compound, space group, case, theory, remark, result
cubic MnRuNiGa (110), "F4̄3m, No. 216", 8.3 Å film, PBEsol, -, average DOS within approximately ±0.2 eV of the Fermi level 0.963 states/eV per atom; spin polarisation in the vicinity of the Fermi level 32.35 %; largest on-site spin moment 3.409 μB
RhNi4Al5, P4/mmm, -, PBEsol, -, average DOS within approximately ±0.2 eV of the Fermi level 0.385 states/eV per atom
Ca2IrZn6, P-3m1, "(10-10) surface, 9.6 Å film", r2SCAN, doubtful, average DOS within approximately ±0.2 eV of the Fermi level 0.412 states/eV per atom
tetragonal ZnAl (100), "P4/nmm, No. 129", 9.8 Å film, HISS, doubtful, average DOS within approximately ±0.2 eV of the Fermi level 0.251 states/eV per atom
tetragonal Ti₂VC₃ (100), "I4/mmm, No. 139", 4.5 Å film, HSE06, doubtful, average DOS within approximately ±0.2 eV of the Fermi level 0.296 states/eV per atom
tetragonal La₄RhPd (101), "P4/mcc, No. 124", 9.5 Å film, HSEsol, -, average DOS within approximately ±0.2 eV of the Fermi level 0.809 states/eV per atom
tetragonal Ir₃PtAl₄ (110), "P4/mmm, No. 123", 4.1 Å film, PBEsol, -, average DOS within approximately ±0.2 eV of the Fermi level 0.666 states/eV per atom
trigonal Fe₇Co₂ (101̄0), "P3̄m1, No. 164", 10.3 Å film, HSE06, -, average DOS within approximately ±0.2 eV of the Fermi level 0.286 states/eV per atom; spin polarisation in the vicinity of the Fermi level -18.06 %; largest on-site spin moment 3.249 μB